First-principles data

α-cristobalite SiO2(101) surface with 4.9 single silanol groups per nm², band of the bend of OH bonded to Si (mixed with the Si-O stretch of OH bonded to Si; motion of the slab's own bonds; the higher in wavenumber of 2 such; 2 modes per cell) at the reacting site before the step O-SiMe3* + Sn(NMe2)4 → O-Sn(NMe2)3* + SiMe3(NMe2) (earlier: SiMe3(NMe2) binds at O-H and loses NMe2 as HNMe2), simulation cell of 1.6 nm²; r2SCAN+rVV10 (remark: such values missed their lab check in r2SCAN+rVV10); harmonic wavenumber (intensity-weighted mean) 975 cm-1